Computed values

Within HSE06, a normal As–As bond in the vicinity of the In₀.₅Ga₀.₅As(001)/Al₂O₃ interface (In₀.₅Ga₀.₅As with As termination) (1.2 Å into the In0.5Ga0.5As from interface 1, the upper As-terminated (001) face of In0.5Ga0.5As against Al2O3, total charge +1, reaction: among the atoms of As-H-As, a step that breaks As-As and As-H and forms As-As, O-H and Al-O) (remark: one path at one site in one model; the products have a lower arrangement; not checked against measurements) is found to have an energy of reaction (final minus initial state) of 2.02 eV.

a dangling bond of N3≡Si• type near the Si₃N₄ interface with both polar faces of GaN (5.1 Å into the amorphous Si3N4 from interface 2, the N face, (000-1), of GaN against Si3N4, total charge 0, reaction: Si-H + H′2 → Si-H′ + HH′) was studied in HISS (remark: one path at one site in one model; not checked against measurements), where its energy of reaction (final minus initial state) equals 0.00 eV.

a Si dangling bond with mixed back-bonding (two O, one Si) near SiO₂-covered Si(110) (1.4 Å into the amorphous SiO2 from interface 1, total charge 0, reaction: Si• + NH3 → Si-NH2 + H) was studied in r2SCAN+rVV10 (remark: one path at one site in one model; the released atom ends up bonded, not free; an end point may not be fully relaxed; the path dips below its end; not checked against measurements), where its energy of reaction (final minus initial state) equals -0.49 eV.

a regular Si-N bond near the interface of nitrided SiO2 on 4H-SiC(11-20) (0.8 Å into the 4H-SiC from interface 1, total charge 0, reaction: among the atoms of Si-N + HF, a step that breaks F-H and forms Si-F and N-H) was studied in HSE06 (remark: one path at one site in one model; not checked against measurements), where its energy of reaction (final minus initial state) equals 0.49 eV.